{"compound": "Hf2TiVO8", "space_group": "Pmm2", "system": "-1.6% uniaxial strain along [010]", "method": "PET-OMat-S (machine-learned potential)", "energy relative to the unstrained cell [meV/atom]": 2.509, "uniaxial stress, positive in tension [GPa]": -3.690}